| Compound | Symmetry | System | Theory | Remark | Result |
|---|---|---|---|---|---|
| CHF3 adsorbed on hydroxylated β-Ga2O3(010) with 5.8 terminal OH and 5.8 bridging OH per nm² | - | non-dissociative adsorption, θ = 0.73 nm⁻² | rev-vdW-DF2//r²SCAN+rVV10 | not checked against measurements | E_ads (negative for stable adsorption) -0.42 eV |
| romarchite (SnO) | - | interstitial Mn | hybrid DFT (HSE06) | an unsure finite-size correction; a lower state may be missing; a less sure level; less sure for a partly filled d or f shell; a charge may not be stable; this method missed its lab check | (+2/+1) double donor level above the valence band 0.01 eV; (+2/+1) double donor level below the conduction band 0.33 eV; (+1/0) donor level above the valence band 0.17 eV; (+1/0) donor level below the conduction band 0.16 eV |
| second transition state in the aqueous cleavage of the Sn-O bond of Sn(OH)3-OSn(OH)3 (a cluster model of SnO2) by acetic acid | - | 3 further explicit waters, etchant at 1 mol/L, a path on which the metal first binds the new group; at this point: Sn-O breaks and H transfer | ωB97M-V/SMD//B3LYP-D4 | - | Wiberg bond index of the Sn–O bond to the leaving group 0.06; intrinsic atomic orbital (IAO) charge on the Sn center 1.96 e; leaving-oxygen IAO charge -0.71 e |
| amorphous indium gallium zinc oxide with an atomic ratio of In:Ga:Zn = 4:2:3 | - | O atom (bonded to 1 In and 3 Zn; 2.84 Å from the defect) at an O vacancy with one H 2.2 Å away (charge -1; as H on metal; the missing O was bonded to 1 In, 1 Ga and 2 Zn; the metals nearest to the vacant site are Zn at 1.4 Å, Ga at 1.5 Å, Zn at 2.0 Å, In at 2.4 Å and Zn at 3.4 Å) | DFT (r2SCAN) | not checked against measurements; a learned potential made the glass; it may ionize in a larger cell; metals trap two of the electrons, and in HSE06 such forms are almost never as stable as charge +1; without the cell's charged background, about 0.2 eV higher per unit of positive charge; with the core hole its sign may differ | O 1s BE shift (initial state only) vs. mean O BE of the defect-free film -0.29 eV; O 1s binding energy shift in the initial-state approximation, relative to the same atom without the defect 0.12 eV |
| GaN(10-10) (one NH2 per top Ga, one H per top N) after HF adsorption of 1.0 nm⁻² | - | 0.99 nm² surface cell | HSE06//r²SCAN+rVV10 | - | highest occupied state of the slab's upper half relative to the vacuum level -6.25 eV; conduction band edge of the slab's upper half on the absolute (vacuum) scale -2.43 eV |
| rhombohedral perovskite LaAlO3 | - | B substitutional on O | hybrid DFT (HSE06) | r2SCAN misplaces the host's 4f levels; an unsure finite-size correction; the host's gap may be too narrow | (+5/+3) transition level above the valence band 2.99 eV; (+5/+3) transition level below the conduction band 2.49 eV |
| bond scission of adsorbed CHCHCCH(O)CH2CH2CCH that gives CHCHCCH(O)CH2CH2CC* and H* on rhodium (100) | - | - | harmonic transition-state theory on RPBE//rev-vdW-DF2 | - | log₁₀ of the forward rate constant kf (s⁻¹) at 200 °C 7.0; log₁₀ of the forward rate constant kf (s⁻¹) at 300 °C 8.2; log₁₀ of the forward rate constant kf (s⁻¹) at 400 °C 9.0; log10 of the reverse rate constant in s⁻¹ at 300 °C, per site at unit coverages 6.5 |
| the reaction Ru(Me-amd)2(CO)2* + O* → Ru(Me-amd)2(CO)* + CO2* on Ru(10-15) precovered with 5.9 O per nm² | - | 1.69 nm² cell, Me-amd: N,N'-dimethylacetamidinate | rev-vdW-DF2 | the layer rearranges into a higher form than its reference, and a lower one may exist; the search may have missed a lower arrangement of the layer; the barrier may be too low, as DFT didn't follow the whole path; DFT didn't follow the whole path | transition-state Ru–C bond length for the bond being broken 2.04 angstrom; length of the forming C-O bond in the transition state 1.92 angstrom; absolute value of the transition-state imaginary frequency, frozen slab 447 cm⁻¹; Q_ads^TS (Bader, net) -1.09 e; ZPE correction to Ea,fwd 0.00 eV |
| (0001)-oriented beta-Si3N4 with surface concentrations of 6.0 NH2/nm2 and 6.0 NH/nm2 | - | reaction N-H* + N-B(NH2)2* → (N)2B(NH2)* + NH3 (condensation; following N-H* + BCl3 → N-BCl2* + HCl and then N-BCl2* + NH3 → N-BCl(NH2)* + HCl and then N-BCl(NH2)* + NH3 → N-B(NH2)2* + HCl; the grafted B is bonded to one NH of the surface), 1.50 nm² supercell | r²SCAN+rVV10 | not checked against measurements; a higher saddle may lie on the way; the saddle covers only part of the step | energy barrier 1.60 eV; backward activation energy from the adsorbed product complex 0.40 eV |
| amorphous-phase AlF3 | - | reaction Al* + 3 F* + TMEDA(g) → Al vacancy + AlF3(TMEDA)(g) (TMEDA = tetramethylethylenediamine) at a top Al atom (originally bonded to 5 F), 1.39 nm² surface cell | r²SCAN+rVV10 | not checked against measurements; one site of one small amorphous model | overall reaction energy per removed atom 2.08 eV |
| HCO* → CO* + H* step on ZrSi2(021) with Si termination and axes c < a < b | - | - | r²SCAN+rVV10//rev-vdW-DF2 | the same calculation in rev-vdW-DF2 missed its lab check | activation energy (Ea) relative to the adsorbed reactant state 1.09 eV |
| Hf-substituted GaAs (F-43m, 3.12% Hf occupancy on the Ga site, 6.9×10²⁰ cm⁻³) | - | neutral dopants in a periodic supercell, undoped r2SCAN lattice parameters, without SOC | DFT (r2SCAN) | not checked against measurements; dopant states pin the Fermi level, so the carrier count is an estimate | mean energy of the lowest Hf d majority-channel level in the conduction band above the VB edge 1.43 eV; bottom edge of the lowest Hf d level (majority spin) in the CB relative to the VBM 1.31 eV; E_top(lowest majority-spin Hf d, CB) − E_VBM 1.58 eV; occupancy of the lowest majority-spin Hf d resonance in the conduction band 45 %; PDOS weight on Hf of the lowest majority-spin Hf-d conduction-band level 60 % |
| NO adsorbed on Al-terminated D023-ZrAl3(110) | - | - | rev-vdW-DF2 | some starts fell apart, so it may be short-lived | ZPE change on adsorption 0.06 eV; q_Bader(ads) -2.33 e; ΔWF on adsorption, 1.47 nm² per adsorbate 0.02 eV; maximum harmonic vibrational wavenumber of the adsorbate 762 cm⁻¹ |
| the gas-phase silylation Ir(acac)(CO)2 + Si2Cl6 → Ir(SiCl3)(CO)2 + SiCl3OC(CH3)(CHC(CH3)(O)) | - | acac: acetylacetonate | r²SCAN-D4//ωB97X-D3(BJ) | not checked against measurements; an atom bridges the metal and another atom in the product | H(products) − H(reactants) at 298 K 49.8 kJ mol⁻¹ |
| cerium-doped R3m InGaZnO4 with a dopant concentration of 1.4×10²¹ cm⁻³ (11.1% of the indium sites) | - | crystalline, separate Ga and Zn layers, periodic dopants (q = 0), undoped r2SCAN cell, w/o SOC | HSE06 on r²SCAN geometries | not checked against measurements; one dopant per cell can't show mixed charge states | free-carrier-to-dopant ratio n_free/N_dop (carriers in host bands) 0.00 |
| an As vacancy near the interface of Al2O3 on In-terminated InAs(001) | - | 2.0 Å into the InAs from interface 1, the upper cation-terminated (001) face of InAs against Al2O3, at a site bonded to 4 In | hybrid DFT (HSE06) | one site in one model; a nearby site is lower; a lower state of another sort isn't counted; includes a wider rearrangement of the stack; the defect moves or rebonds away from this site; not converged with the cell's size; this method missed its lab check; includes rebonding | offset ΔQ of the potential energy minima in the configuration coordinate diagram, +3/+1 15.8 amu^½ Å |
| reaction Sc(N(CH3)2)3* + H* → Sc(N(CH3)2)2* + HN(CH3)2* on Al/Sc-terminated Al3Sc(111) precovered with 10.3 H per nm² | - | surface cell area 2.03 nm² | harmonic transition-state theory on rev-vdW-DF2 | this method missed its lab check on clean surfaces' barriers; the surface itself rearranges; the barrier may be too low, as DFT didn't follow the whole path; DFT didn't follow the whole path; may be too fast, as any rise to the separated fragments isn't counted | log10 of the forward rate constant in site⁻¹ s⁻¹ at 200 °C and unit coverages 4.0; log10 of the forward rate constant in site⁻¹ s⁻¹ at 300 °C and unit coverages 5.6; log10 of the forward rate constant in site⁻¹ s⁻¹ at 400 °C and unit coverages 6.7 |
| EtOH adsorbed on α-cristobalite SiO2(101) with 4.9 Cl per nm² | - | coverage 0.61 per nm², intact | r²SCAN+rVV10 | - | total Bader charge summed over the adsorbate atoms, net of nuclear charge 0.00 e; vacuum level shift ΔE_vac due to adsorption -0.22 eV |
| diffusion of the pair of substitutional P and a vacancy on Al sites along the Σ3 (111)[1-10] symmetric tilt grain boundary in CsCl-type RhAl | - | - | DFT (PBEsol) | not checked against measurements | segregation energy relative to the same defect in bulk RhAl (negative = favourable) -1.91 eV |
| monoclinic-phase (001) HfO2 on top of a-SiO2 | - | Si atom (bonded to 3 O at 1.64 to 1.69 Å and 1 N at 1.67 Å; bonded to the added N; 0.6 Å into the amorphous SiO2 from the interface) at an O vacancy with added N (charge -1; 0.3 Å into the monoclinic HfO2 from the interface) in a stack | r²SCAN ΔSCF on HSE06 geometries | atoms' shifts narrowly missed their lab check; one small model of the interface; the frozen core made Si's shifts 12% too large in test molecules | ΔEB(Si 2p) referenced to the average line position inside the a-SiO2 layer without the defect -1.73 eV |
| anatase TiO2:V,N (1 V replacing Ti, 1 N replacing O, 16-formula-unit cell) | - | lowest-energy configuration found, zero stress, space group Pm, axes of the ideal anatase cell with a ≤ b | DFT (LDA) | the same calculation in r2SCAN+rVV10 missed its lab check | frequency of the soft mode polarized along a 246 cm⁻¹; polar soft-mode frequency ωSM along b 241 cm⁻¹; soft-mode wavenumber along c 344 cm⁻¹; relative weight of the soft mode in the phonon part of the permittivity (E ∥ a) 0.69; b-axis soft-mode contribution normalized to the b-axis ionic dielectric constant 0.11; relative weight of the soft mode in the phonon part of the permittivity (E ∥ c) 0.43 |
| ZrCl4 adsorbed at the bare (100) facet of TaC | - | non-dissociative adsorption, θ = 0.78 nm⁻² | r²SCAN+rVV10 | - | total Bader charge summed over the adsorbate atoms, net of nuclear charge -0.70 e; Δφ upon adsorption 0.36 eV |
| monoclinic HfO2 | P2_1/c, #14 | C substitutional on O complexed with an O vacancy, O sites with 4 Hf ligands, mean bond length 2.20 Å, and 3 Hf ligands, mean bond length 2.08 Å, net spin moment 0 μB when the charge is +2 and 1 μB when it is +1, metastable geometry at charge +2 | hybrid DFT (HSE06) | one charge is never the lowest (negative U); a lower electronic state was found; the carrier changes its orbital on the way; one vibration describes it poorly; from an extrapolated curve; such barriers missed their lab check, and real ones can be far lower | classical barrier for electron capture at charge state +2 (configuration-coordinate diagram) 0.00 eV |
| wurtzite AlN | P6_3mc, #186 | Ca substitutional on Al complexed with a N vacancy, μ_tot(q = 0) = 0 μB, μ_tot(q = -1) = 1 μB | HISS | such barriers missed their lab check, and real ones can be far lower | Marcus barrier for electron capture in charge state 0 0.09 eV |
| amorphous Ga-Zn oxide (Ga:Zn = 1:2) | - | O atom (bonded to 1 Ga and 3 Zn; 3.26 Å from the defect) at interstitial H (charge -1; as H on metal; nearest metals Zn at 1.6 Å, Ga at 2.9 Å, Zn at 3.0 Å, Zn at 3.2 Å and Ga at 3.4 Å) | DFT (r2SCAN) | such values missed their lab check; a learned potential made the glass; usually not the lowest form at this charge | ¹⁷O QCC (C_Q) 3.09 MHz; EFG asymmetry parameter η 0.26 |
| bixbyite In2O3 | Ia-3, #206 | Mg substitutional on In complexed with a Mg substitutional on In, charge -1, spin 1/2, on the In site with 6 O at a mean 2.18 Å and the In site with 6 O at a mean 2.19 Å, about C1 symmetry, nucleus: Mg with 6 O at 2.12 to 2.26 Å, part of the defect, 2.26 Å from the atom with the most spin | PBEsol on HSE06 geometries | this charge is never the stable one | CQ(²⁵Mg) 5.07 MHz; net unpaired spin inside the atomic Voronoi polyhedron -0.004 electrons |
| clean InP(110) slab | - | surface In atom (bonded to 3 P, and to Cl of the adsorbate; 0.3 Å below the adsorbate-free surface's top heavy atom) beside the adsorbed product of the step TiCl4 → TiCl3* + Cl*, adsorbate coverage of 0.68 per nm² | r²SCAN on r²SCAN+rVV10 geometries | the product may have lower forms | Bader charge on In in the ground state 1.09 e; Bader charge of In with the core hole (hole charge included) 1.27 e |
| clean (110)-oriented GaSb surface | - | reaction As(CH3)3(g) → As(CH3)2* + CH3* (dissociative adsorption; As(CH3)2 goes to the Sb atom and CH3 to the Ga atom) at two bonded surface atoms (bare Ga and bare Sb), 1.58 nm² surface cell | r²SCAN+rVV10 | - | Bader charge on the reacting Sb atom in the transition state -0.23 e; Bader charge on the reacting Ga atom in the transition state 0.52 e; Bader charge on the reacting As atom in the transition state 0.68 e; Bader charge on the reacting C atom in the transition state -0.35 e |
| gaseous CBr2I | - | name: dibromoiodomethyl radical | binary-encounter-Bethe (BEB) theory on Hartree-Fock orbitals with an ωB97M-V threshold | this method missed its lab check | peak electron-impact TICS 14.4 Å² |
| non-crystalline Ga-Zn oxide of metal composition Ga:Zn = 1:1 | - | O atom (bonded to 1 Ga and 3 Zn; 3.98 Å from the defect) at an O vacancy holding two H (charge 0; as two H on metals; the missing O was bonded to 2 Ga and 1 Zn; nearest metals Ga at 1.7 Å, Ga at 2.9 Å, Ga at 3.1 Å, Zn at 3.6 Å and Ga at 3.7 Å) | HSE06 on r²SCAN geometries | such values missed their lab check; a learned potential made the glass; includes a lasting rearrangement of the glass | ¹⁷O QCC (C_Q) 3.09 MHz |
| non-crystalline In-Zn oxide of metal composition In:Zn = 1:1 | - | O atom (bonded to 3 In; 2.93 Å from the defect) at interstitial H (charge +1; as a hydroxyl; nearest metals Zn at 2.5 Å, In at 2.6 Å, In at 2.6 Å, In at 2.7 Å and In at 3.1 Å) | DFT (r2SCAN) | such values missed their lab check; a learned potential made the glass; includes a lasting rearrangement of the glass | ¹⁷O QCC (C_Q) 5.49 MHz; EFG asymmetry parameter η 0.32 |
| the reaction RuF5* → RuF4* + F* on Al-terminated RuAl(100) precovered with 5.6 CH3 per nm² | - | 1.07 nm² cell | RPBE//rev-vdW-DF2 | the layer rearranges into a higher form than its reference, and a lower one may exist | activation energy (Ea) relative to the adsorbed reactant state 0.54 eV; reverse reaction barrier with respect to separately adsorbed products 2.03 eV; ΔEa,app (covered − clean), with gas-phase reference states 2.28 eV |